Within PBEsol, neutral antisite Pt on the In sublattice in tetragonal Pt₆AuIn [P4/mmm] (32-site supercell, all Δμ = 0 relative to the elemental phases) is found to have a formation energy of 1.27 eV.
GaAl4As3Sb2 [I-4m2] was studied in HSE06, where its ΔEf equals -0.42 eV atom⁻¹.
As substituting for In in InTe [Fm-3m] (6.25% As) was studied in r²SCAN (remark: doubtful: this method may have relaxed the cell to another structure than the given one), where its N(E) within ~0.4 eV of EF equals 0.421 states/eV per atom.
Within r²SCAN, Sc3ZrCo8 [R3m] is found to have a lattice parameter a of 4.804 Å and a length of lattice vector c of 23.52 Å.
A neutral Ni-site vacancy in hexagonal SrNi₂Al₉ [P6/mmm] (24-site supercell, all Δμ = 0 relative to the elemental phases) was studied in AM05 (remark: doubtful: it includes the strain energy of another functional's geometry), where its formation energy equals 1.87 eV.
Neutral antisite Ti on the Sc sublattice in tetragonal ScTiPd₂ [P4/mmm] (supercell of 32 atoms) was studied in HSE06, where its N(E) within ~0.4 eV of EF equals 0.728 states/eV per atom.
Within r2SCAN+SOC, half-Heusler ZrRuSb is found to have a N(E) within ~0.2 eV of EF of 1.300 states/eV per atom and a ⟨vF⟩ of 2.869 10⁵ m/s.
the rhombohedral Li₂CaAg₂As₂(101̄1) surface [R3̄m] (thickness t = 3.7 Å) was studied in PBEsol, where its surface formation energy equals 1.06 J m⁻².